{"formula": "Sr2SH2", "sg": "I4/mmm", "xc": "GGA-PBEsol", "static permittivity": 12.7}